TASK predicts that interstitial oxygen near the interfaces of SiO₂ with the two polar faces of 4H-SiC (model 3) (2.8 Å into the amorphous SiO2 from interface 1, the Si face, (0001), of 4H-SiC against SiO2, bonded to 2 Si at charge 0, bonded to 2 Si at charge -2) (remark: one site in one model; the defect moves or rebonds away from this site; the same calculation in HSE06 missed its lab check) has an effective correlation energy U (charge -1) of 1.55 eV. HSE06 hybrid DFT predicts that a nearest-neighbor O_C–S_C pair in 4H-SiC (in its lowest form at each charge) (remark: its two charges lie on unlike sites or axes; not checked against measurements) has a transition level above valence band (+2/+1) of 2.62 eV, a pressure coefficient of the transition level's height above the valence band (+2/+1) of 5 meV/GPa and a pressure coefficient of the transition level's depth below the conduction band (+2/+1) of -3 meV/GPa. r2SCAN+rVV10 gives the band of the antisymmetric Ti-Cl stretch of Cl bonded to Ru and Ti (one mode per cell) at the reacting site after the step TiCl3* → TiCl2* + Cl* (earlier: TiCl4 dissociates at its bond to Cl) on adsorbate-free Ru(0001) (1.0 nm² cell) (remark: such values missed their lab check in r2SCAN+rVV10; the product may have lower forms) a harmonic wavenumber of 384 cm-1. r2SCAN+rVV10 on r2SCAN geometries predicts that one impact of a neutral 25 eV Ar atom on fluorinated monoclinic HfO2(-111), with 18.3 F per nm², after 4.6 exchanges per nm² of O for 2 F (incident along the normal, aimed at a point 0.1 Å from the highest Hf atom, on a line that passes 1.35 Å from F 1.2 Å above the top and 1.67 Å from F 1.0 Å above the top, slab at 0 K, at the moment of the greatest force on the projectile) (remark: not checked against measurements; one trajectory, not a mean) has a potential energy (relative to the slab at rest and the projectile far away) of 15.22 eV. DD-PBE0 on HSE06 geometries predicts that a nearest-neighbor Mg_B–Hᵢ pair in cubic BN (F-43m, no. 216) (charge +1, spin 1/2, about Cs symmetry, nucleus: N with 3 B at 1.50 to 1.52 Å and 1 Mg at 1.83 Å, 2.99 Å from the atom with the most spin, mean of 2 alike) (remark: probably depends on the cell's size) has an isotropic ¹⁴N hyperfine coupling a of 1.59 MHz, an axial ¹⁴N hyperfine coupling b (A∥ = a + 2b) of 3.10 MHz, a quadrupole coupling eQVzz/h of ¹⁴N of -2.86 MHz and a net spin on the atom (in its Voronoi cell) of 0.050 electrons. rev-vdW-DF2//r2SCAN+rVV10 gives the etch step Cl2(g) → Cl (on 1 Al) + Cl (on 1 O), with the surface's O-Al formed (Cl2 breaking its Cl-Cl bond) on α-Al₂O₃ (0001), clean surface (1.37 nm² cell) (remark: not checked against measurements) an adsorption energy before reaction (negative if bound) of -0.64 eV and a reaction energy (from the separated reactants to the product) of -0.77 eV. rev-vdW-DF2 with HSE06 band edges gives Zr_Bi in rhombohedral Bi₂Te₃ (R-3m, no. 166) (with the pure elements as reservoirs) (remark: not checked against measurements) a formation energy with Fermi level in mid gap of -1.50 eV and a most stable charge with Fermi level in mid gap of 1 e. r2SCAN meta-GGA gives Agᵢ in cubic CaF₂ (in the lowest form on its migration path) (remark: depends on the cell's size; not checked against measurements) a relaxation volume (charge +1, Fermi level at the valence band top) of 16.9 Å³ and a relaxation volume (charge +1, Fermi level at the conduction band bottom) of 27.7 Å³. LAK on r2SCAN geometries predicts that Tl-doped Si₃Ge (P-4m2, 2.08% of Si sites substituted, 7.5×10²⁰ cm⁻³) (ordered alloy, periodic array of neutral dopants, site beside 2 Si and 2 Ge, at the undoped r2SCAN lattice, site symmetry mm2, no spin-orbit coupling) (remark: the same calculation in HSE06 missed its lab check; another form is close in energy, and other methods may prefer it) has a calculated change in the band gap (undoped host with as many holes in jellium) of 0.015 eV, an optical effective mass (undoped host with as many holes in jellium) of 0.360 m_e and a unscreened plasma energy (undoped host with as many holes in jellium) of 1.70 eV. ωB97X-D3(BJ) gives gaseous RhCp(vtms) (name: (cyclopentadienyl)(vinyltrimethylsilane)rhodium) a shortest Rh-C distance (center to ligand) of 2.090 Å, a longest Rh-C distance (center to ligand) of 2.270 Å and a Cp-Rh-vtms angle of 139 degrees. RPBE on r2SCAN geometries gives Ruᵢ in cubic nickel silicide Ni₃Si (Pm-3m, no. 221) (remark: not checked against measurements; it pushes an atom of Ni off its site) a solution energy (against bulk Ru) of 3.84 eV. ωB97X-D3(BJ) predicts that the RhHCl₂ + SiH₄ → RhH₂Cl + SiH₃Cl ligand-exchange transition state in the gas phase (triplet path) has a net spin population on the first reactant's atoms of 1.71. PBEsol at r2SCAN's lattice predicts that N on O's site in Si2N2O (Cmc21) (charge 0, Cs symmetry) has a mean distance from N to 2 Si neighbours (for the defect's N) of 1.682 Å. HSE06 hybrid DFT gives an O vacancy with 2 N in place of 2 O beside it near the interface of amorphous Al2O3 on bixbyite In2O3(001) (0.0 Å into the bixbyite In2O3 from interface 1) (remark: one site in one model; involves a charge at which two N have bonded as N2 or its anion; this method missed its lab check) an isotropic In-115 hyperfine coupling of the atom with the most spin (charge state +5) of 4970.8 MHz. HSE06 hybrid DFT gives Ce on Sc's site in ScAl7N8 (Cm) (an ordered alloy) (remark: this charge state isn't settled) a distance from the Ce atom to its nearest neighbour, N (charge +2) of 2.11 Å and a displacement of the Ce atom from the lattice site (charge +2) of 0.16 Å. r2SCAN+rVV10 predicts that the band of the bend of OH bonded to Ru and Si (one mode per cell) at the reacting site before the step O-Ru(C5H5)* + HCOOH → O-Ru(O2CH)* + CpH (earlier: RuCp2 binds at O-H and loses Cp as CpH) on α-cristobalite SiO₂(101) with a single-silanol density of 4.9 nm⁻² (1.6 nm² cell) (remark: not checked against measurements) has an infrared intensity (per cell, field normal to the surface) of 5.6 km/mol. HSE06 ΔSCF on r2SCAN geometries gives an O atom (neighbours Ga at 1.83 Å (which has 4 O), Ga at 1.92 Å (4 O), In at 2.36 Å (6 O), Zn at 2.42 Å (5 O)) in amorphous 2:3:1 indium-gallium-zinc oxide (defect-free, quenched sample 7) (remark: not checked against measurements; a learned potential made the glass) a core-level O 1s binding-energy shift (relative to its element's mean in the defect-free film) of 0.40 eV. optB88-vdW//rev-vdW-DF2 predicts that the dissociation of adsorbed HCOOH to adsorbed HCO and OH on the Rh(211) surface with CH₂CHCH₂ preadsorbed at a coverage of 2.8 nm⁻² (1.07 nm² cell) (remark: the same calculation in rev-vdW-DF2 missed its lab check on clean surfaces' barriers; an adsorbed state may be short-lived; the layer rearranges into a higher form than its reference, and a lower one may exist) has a reverse activation barrier from the separately adsorbed products of 0.89 eV. r2SCAN meta-GGA predicts that an O atom (bonded to 1 In and 2 Ga; 3.33 Å from the defect) at an O vacancy holding one H (charge +1; as H on metal; the missing O was bonded to 1 In and 2 Ga; nearest metals Ga at 1.7 Å, In at 2.2 Å, Ga at 2.8 Å, Ga at 3.0 Å and Ga at 3.3 Å) in amorphous In-Ga oxide (In:Ga = 1:5) (remark: not checked against measurements; a learned potential made the glass; includes a lasting rearrangement of the glass; without the cell's charged background, about 0.2 eV higher per unit of positive charge; with the core hole its sign may differ) has an initial-state O 1s binding-energy shift (relative to its element's mean in the defect-free film) of 0.40 eV and an initial-state O 1s binding-energy shift (relative to the same atom without the defect) of 0.20 eV. harmonic transition-state theory on RPBE//rev-vdW-DF2 gives MoO₂Br₂* → MoOBr₂* + O* on Si-terminated tetragonal MoSi₂(112) with 16.9 preadsorbed Si atoms/nm² (1.24 nm² cell) (remark: the layer has a lower arrangement that the search missed; the barrier may be too high, as the path starts above the reactants' lowest state; the surface itself rearranges; counts from the reactant's rearranged layer; the top may be too high, as its layer is in a higher form than the reactant's; may be too fast, as any rise to the separated fragments isn't counted) a log10 of the reaction probability per collision from the gas (300 °C) of -1.9. ωB97M-V/SMD//B3LYP-D4 predicts that silicon–oxygen bond rupture by OH⁻ together with N(CH₃)₄⁺ in water for the Si(CH₃)₂(OH)–OSi(OH)₃ cluster representing a low-k organosilicate (3 further explicit waters, etchant at 1 mol/L, its parts already together, associative path) (remark: this method missed its lab check; the change with temperature is unreliable) has a Gibbs energy barrier at 80 °C (largest rise from the reactants or any minimum reached first) of 84.2 kJ/mol and a log10 of the Eyring rate per bond in s⁻¹ (80 °C, 1 mol/L of preassociated etchant) of 0.4. RPBE//rev-vdW-DF2 gives PF* on Al-terminated Ni₂Al₃(10-11) (remark: the same calculation in rev-vdW-DF2 missed its lab check) a formation energy (against HF(g), PH3(g) and H2(g)) of -1.50 eV. r2SCAN on HSE06 geometries gives a nearest-neighbor Te_Si–V_Si pair in Si (charge 0, spin 1, about C3v symmetry, nucleus: Si with 4 Si at 2.36 Å, 3.95 Å from the atom with the most spin, mean of 3 alike) (remark: the ground state is unsure) a net spin on the atom (in its Voronoi cell) of 0.022 electrons. HSE06 hybrid DFT gives H interstitial in an amorphous Sn-Zn mixed oxide (Sn:Zn = 1:2 by moles of metal) (18 sampled sites that can trap electrons, Fermi level at the conduction band minimum) (remark: a learned potential made the glass; not checked against measurements) a share of sites whose stable charge is +1 of 100 %.